DFT results

Task: estimate the DFT (r2SCAN) result for a V_Si^{0} center (site 2 of 4) in NiPt2CoSi4 [Pm, #6] (32-atom cell, from the pure elements).
Answer: E_f 2.37 eV

Q: What does rev-vdW-DF2 give for a V_Si^{0} center (site 7 of 7) in MoW3GeSi7 [Cm, #8] (36-atom cell, from the pure elements) (remark: doubtful: it includes the strain energy of another functional's geometry)?
A: The E_f is 2.45 eV.

Task: estimate the DFT (LDA) result for a S_Se^{0} center (site 4 of 4) in MoWS2Se2 [Pm, #6] (24-atom cell, from the pure elements) (remark: doubtful: it includes the strain energy of another functional's geometry).
Answer: E_f -0.74 eV

Task: estimate the DFT (PBEsol) result for a neutral Zn vacancy in ZnSiO3 [C2/m] (30-atom cell, from the pure elements) (remark: doubtful: it includes the strain energy of another functional's geometry).
Answer: E_f 4.99 eV

Task: estimate the PET-MAD-S 1.6 (machine-learned potential) result for a V_Sn^{0} center (site 1 of 2) in Sn4CuAg11 [Fmm2, #42] (32-atom cell, from the pure elements).
Answer: E_f 1.02 eV

Q: What does DFT (LDA) give for a V_Si^{0} center in TiSi2O6 [C222, #21] (36-atom cell, from the pure elements)?
A: The E_f is 13.19 eV.

Task: estimate the DFT (LDA) result for a H_i^{0} center in Sn3TiO8 [Cmmm, #65] (24-atom cell, from the pure elements) (remark: doubtful: it includes the strain energy of another functional's geometry).
Answer: E_f 0.12 eV

Task: estimate the DFT (PBE) result for a neutral Cl-on-Ge antisite in Zr2Ge2PCl [P4mm] (24-atom cell, from the pure elements).
Answer: E_f 1.14 eV